- GaPSiSe (space group P3m1): MGGAC effective mass of electrons 0.45 m_e
- BiScSb₂S₆ (space group R3m): HSE06+D3(BJ) effective mass of electrons 0.27 m_e
- Cu2Al2Te3Se (space group C2): SOGGA effective mass of electrons 0.13 m_e
- MgGa₂Te₄ (space group I4̄): GGA-PBEsol effective mass of electrons 0.34 m_e
- Na₂GeN₂ (space group I4/mmm): r²SCAN effective mass of electrons 0.32 m_e
- Na2InGaTe4 (space group I-42m): HISS effective mass of electrons 0.17 m_e
- Ag₂ZnI₄ (silver tetraiodozincate) (space group P4̄2m): r²SCAN effective mass of electrons 0.26 m_e
- MgCdSi₂Sb₂P₂ (space group C2): GGA-PBEsol effective mass of electrons 0.18 m_e
- HfSe₂I₂ (space group C2/m): r²SCAN+D3(BJ) effective mass of electrons 0.75 m_e
- Mg2ZnSTe2 (space group Imm2): MS2 effective mass of electrons 0.22 m_e
- NaAlSbH (space group P63mc): GGA-PBEsol effective mass of electrons 0.27 m_e
- YNbO4 (space group P2/c): r²SCAN+D3(BJ) effective mass of electrons 1.98 m_e